At the r2SCAN meta-GGA level, BaMg$_{2}$ (space group Fd$\bar{3}$m, cubic) shows a wavelength at the reflectance minimum of 490 nm and a reflectance at the dip minimum of 45 %.

According to r2SCAN meta-GGA, Hf2TaMn9 (space group R-3m) has a largest sphere-integrated spin magnetic moment of 3.17 μB.

According to r2SCAN meta-GGA, KNaMoO$_{2}$F$_{4}$ (space group P4/nmm, tetragonal) has an electron occupation of the 3p subshell per potassium atom of 6.0, a DOS-weighted average of E − E$_{VBM}$ over occupied K 3p states of -11.30 eV, an electron occupation of the 4d subshell per molybdenum atom of 3.2, a DOS-weighted average of E − E$_{VBM}$ over occupied Mo 4d states of -4.41 eV, an electron occupation of the 2p subshell per oxygen atom of 4.8 and a DOS-weighted average of E − E$_{VBM}$ over occupied O 2p states of -1.09 eV.

According to r²SCAN+U, Ti2WO6 (space group C2/m) has a density of 6.49 g/cc.

At the r²SCAN+rVV10 shifted to the HSE06 gap level, C$_{14}$H$_{24}$LiP (space group P$\bar{1}$, triclinic) shows a n(0) of 1.68, an electronic contribution to the dielectric constant of 2.81, a refractive index at a wavelength of 589 nm of 1.70, a birefringence in the long-wavelength limit of 0.079, a birefringence at a wavelength of 589 nm of 0.088 and an Abbe number (ν$_{d}$) of 39.

At the r²SCAN+U shifted to the HSE06 gap level, SrCr2(SeO3)4 (space group P2/m) shows an index of refraction at 589 nm along a principal axis tilted 46° from a of 1.90, a RI at 589 nm (44° from the c axis) of 1.92 and a refractive index n$_{b}$ at 589 nm of 1.98.

According to r²SCAN+rVV10 shifted to the HSE06 gap, CsYP₂Se₇ (space group No. 5) has a computed onset–gap separation (E$_{onset}$ − E$_{gap}$) of 0.36 eV, an E$_{onset}$ (direct absorption, α = 10/μm) of 2.88 eV, a linear absorption coefficient (direct transitions, 589 nm) of 0.00 per μm and a photovoltaic efficiency limit of a 0.5 μm film from direct optical transitions of 12.1 %.

At the r2SCAN meta-GGA level, Ba$_{2}$CmF$_{8}$ (space group C2/m, monoclinic) shows a ΔE$_{f}$ of -3.90 eV atom⁻¹.

According to r²SCAN+U, K$_{2}$CrH$_{2}$F$_{8}$ (space group P2$_{1}$/c, monoclinic) has a m$_{e}$*[100] of 13 m0.

According to HSE06 hybrid DFT, Gd(TeO$_{3}$)Br (space group Pnma, orthorhombic) has a computed VBM–CBM gap of 4.96 eV.

According to HSE06 hybrid DFT, CsCoHfS$_{3}$ (space group P2$_{1}$/m, monoclinic) has a computed VBM–CBM gap of 1.24 eV.

According to r2SCAN meta-GGA, BaAu4Sn (space group C2/m) has an ε′(633 nm) of -9.2 and an imaginary part of the relative permittivity at 633 nm of 18.

According to r2SCAN meta-GGA, Er$_{2}$Rh$_{3}$Ge (space group R$\bar{3}$m, rhombohedral) has a 5d-projected local density of states at the Fermi level per eV per erbium atom of 0.43, a 4d-projected local density of states at the Fermi level per eV per rhodium atom of 0.44, a 4s-projected local density of states at the Fermi level per eV per germanium atom of 0.028 and a 4p-projected local density of states at the Fermi level per eV per germanium atom of 0.42.

According to r2SCAN meta-GGA, Rb$_{2}$Rh(NO$_{3}$)$_{5}$·H$_{2}$O (space group P$\bar{1}$, triclinic) has a r2SCAN E$_{g}$ w/o SOC of 3.00 eV.

At the r2SCAN meta-GGA level, Mg$_{3}$TiPd$_{2}$ (space group Fd$\bar{3}$m, cubic) shows an imaginary part of the interband dielectric function at 0.5 eV of 38, an imaginary part of the interband dielectric function at 0.75 eV of 39, an imaginary part of the interband dielectric function at 1 eV of 35, an imaginary part of the interband dielectric function at 1.25 eV of 41, an imaginary part of the interband dielectric function at 1.5 eV of 35 and an imaginary part of the interband dielectric function at 2 eV of 25.

According to r²SCAN+rVV10, Ba2Ca2Rh (space group C2/m) has a bulk modulus B of 14 GPa.

According to r²SCAN+U+rVV10, Mn(NH$_{2}$SO$_{3}$)$_{2}$·4H$_{2}$O (space group P2$_{1}$/c, monoclinic) has an electron DOS mass m$_{de}$ of 0.31 m0, an effective density of states in the conduction band at room temperature of 4.4e+18 cm⁻³, an E(next same-spin CB) − E(lowest CB) of 0.59 eV, a spin splitting between the conduction band edges of 0.19 eV, an effective mass of holes of 9.9 m0 and a density of states effective mass of holes of 5.2 m0.

At the r²SCAN+U level, Na$_{2}$PbUCl$_{8}$ (space group P2/m, monoclinic) shows a VBM offset between the two spin channels of 0.04 eV and a fully spin-polarised energy range at the bottom of the conduction band of 1.06 eV.

At the r²SCAN+rVV10 level, Rb$_{3}$ScPa$_{2}$Te$_{6}$ (space group C2/m, monoclinic) shows a computed electronic band gap E$_{g}$ with SOC included of 0.00 eV.

At the r²SCAN+rVV10 level, C$_{13}$H$_{12}$ClNO$_{2}$ (space group P$\bar{1}$, triclinic) shows a Pugh's ratio B/G of 2.03, a longitudinal wave velocity of 3.53 km/s, a transverse speed of sound of 1.92 km/s, an average sound velocity of 2.15 km/s, a Debye temperature θ$_{D}$ of 302 K and a κ$_{ph}$,min of 0.92 W/(m·K).

According to r2SCAN meta-GGA, La$_{8}$Au$_{2}$Si (space group C2/m, monoclinic) has an ε′(633 nm) of -9.8 and an imaginary part of the relative permittivity at 633 nm of 23.

At the r2SCAN meta-GGA level, SrRhAuGa$_{2}$ (space group P4/nmm, tetragonal) shows a minimum rhodium–gallium bond distance d$_{min}$ of 2.47 Å, a minimum gold–gallium bond distance d$_{min}$ of 2.64 Å and a minimum strontium–rhodium bond distance d$_{min}$ of 3.30 Å.

According to r2SCAN meta-GGA, Y$_{5}$Mg$_{4}$Au (space group P4/mmm, tetragonal) has an electron occupation of the 4d subshell per yttrium atom of 2.4, a band center ε_4d − E$_{F}$ of occupied Y states of -1.28 eV, an electron occupation of the 5d subshell per gold atom of 9.6 and a band center ε_5d − E$_{F}$ of occupied Au states of -5.01 eV.

According to r2SCAN meta-GGA, Ti$_{2}$Pt$_{8}$Si (space group Immm, orthorhombic) has a ΔE$_{f}$ of -0.81 eV atom⁻¹.